Computed values

Task: estimate the SevenNet-l3i5 (machine-learned potential) result for WMoIrCu (Pmmm).
Answer: lowest ω$_{opt}$(Γ) (< 0 if imaginary) 80.98 cm^-1

Task: estimate the SevenNet-0 (machine-learned potential) result for Mn3Si (P63/mmc) (remark: not the ground state).
Answer: lowest ω$_{opt}$(Γ) (< 0 if imaginary) -26.29 cm^-1

Task: estimate the r²SCAN+D3(BJ) result for CH2ClF (P21) (at 2 GPa).
Answer: lowest ω$_{opt}$(Γ) (< 0 if imaginary) 85.34 cm^-1

Q: What does PBEsol give for NaPbH (P21/m)?
A: The lowest ω$_{opt}$(Γ) (< 0 if imaginary) is 60.82 cm^-1.

Q: What does r²SCAN give for lead metastannate (PbSnO$_3$) (Cmcm)?
A: The lowest ω$_{opt}$(Γ) (< 0 if imaginary) is 49.07 cm^-1.

Task: estimate the PBEsol result for InAl$_4$Sb$_5$ (I$\bar{4}$).
Answer: lowest ω$_{opt}$(Γ) (< 0 if imaginary) 62.87 cm^-1

Q: What does r²SCAN give for delafossite CuGaO2 (R-3m) (+0.5% biaxial strain in the (10-10) plane)?
A: The lowest ω$_{opt}$(Γ) (< 0 if imaginary) is 132.7 cm^-1.

Q: What does rVV10 give for BiSb$_3$S$_4$Te$_2$ (Cm) (uniaxial [010] strain of -2%)?
A: The lowest ω$_{opt}$(Γ) (< 0 if imaginary) is 39.58 cm^-1.

Q: What does LDA give for Ag$_2$GeTe$_2$Se (Cmc2$_1$)?
A: The lowest ω$_{opt}$(Γ) (< 0 if imaginary) is 23.95 cm^-1.

Task: estimate the r²SCAN result for ZnB2GeO6 (R-3).
Answer: lowest ω$_{opt}$(Γ) (< 0 if imaginary) 174.1 cm^-1, mean clamped-ion dielectric constant 3.467, long-wavelength refractive index n$_∞$ averaged over polarisation directions 1.862 and birefringence n$_∥$ − n$_⊥$ relative to the optic axis -0.111

Task: estimate the r²SCAN result for KRbAuBr$_3$I (Pm).
Answer: lowest ω$_{opt}$(Γ) (< 0 if imaginary) 39.02 cm^-1

Q: What does WC give for Cu$_2$Ge (Fm$\bar{3}$m)?
A: The lowest ω$_{opt}$(Γ) (< 0 if imaginary) is 152.0 cm^-1.

Q: What does r²SCAN give for CoMoN$_2$ (P6$_3$/mmc)?
A: The lowest ω$_{opt}$(Γ) (< 0 if imaginary) is 88.14 cm^-1.

Task: estimate the PBEsol result for Ti2Si3C5 (Imm2).
Answer: lowest ω$_{opt}$(Γ) (< 0 if imaginary) 160.3 cm^-1, orientation-averaged phonon thermal conductivity at 300 K 68.44 W/mK and mean phonon thermal conductivity κ$_{ph}$ at 300 K, excluding phonon-isotope scattering 74.18 W/mK

Q: What does PBEsol give for Sc$_2$InGaN$_4$ (P4mm)?
A: The lowest ω$_{opt}$(Γ) (< 0 if imaginary) is -88.22 cm^-1.

Task: estimate the r²SCAN result for Mo$_2$AlC (R$\bar{3}$m) (lattice fixed to that of Ti$_2$AlC).
Answer: lowest ω$_{opt}$(Γ) (< 0 if imaginary) 134.2 cm^-1

Q: What does PBEsol give for SrAg$_2$SiSTe$_3$ (Cm)?
A: The lowest ω$_{opt}$(Γ) (< 0 if imaginary) is 16.78 cm^-1.

Task: estimate the PET-OMat-S (machine-learned potential) result for AlGaTe$_3$ (Cc) ((100) in-plane biaxial strain of -2%).
Answer: lowest ω$_{opt}$(Γ) (< 0 if imaginary) 34.84 cm^-1

Q: What does LDA give for InGaS$_2$Se (Cmc2$_1$) (uniaxial strain ∥ [010]: -2.25%, transverse dimensions constant)?
A: The lowest ω$_{opt}$(Γ) (< 0 if imaginary) is 41.71 cm^-1.

Task: estimate the SevenNet-l3i5 (machine-learned potential) result for W$_2$RuAl (I4/mmm).
Answer: lowest ω$_{opt}$(Γ) (< 0 if imaginary) 70.88 cm^-1

Q: What does LDA give for Al$_2$SnSe (I$\bar{4}$2d)?
A: The lowest ω$_{opt}$(Γ) (< 0 if imaginary) is 66.31 cm^-1.

Task: estimate the HSE06 result for IrNiPb$_4$ (P4/mmm).
Answer: lowest ω$_{opt}$(Γ) (< 0 if imaginary) 36.36 cm^-1

Q: What does SevenNet-l3i5 (machine-learned potential) give for ScPd$_5$As (P4/mmm)?
A: The lowest ω$_{opt}$(Γ) (< 0 if imaginary) is 90.99 cm^-1.

Task: estimate the PBEsol result for MgCrO2 (P4/mmm) (remark: not the ground state).
Answer: lowest ω$_{opt}$(Γ) (< 0 if imaginary) 226.1 cm^-1